Simulation summary

Formula	Case	Functional	Calculated gap of the thin slab with its surface states (before the step) [eV]	Highest occupied level of the slab (before the step, relative to vacuum) [eV]	Lowest unoccupied level of the slab (before the step, relative to vacuum) [eV]
α-cristobalite SiO2(101) with 4.9 single silanols per nm²	reaction O-AlBr2* + NH3 → O-AlBr(NH2)* + HBr (co-reactant's ligand exchange; following O-H* + AlBr3 → O-AlBr2* + HBr; the grafted Al is bonded to one O and one OH of the surface), 1.63 nm² cell	HSE06-D3(BJ)//r2SCAN+rVV10	6.64	-8.39	-1.75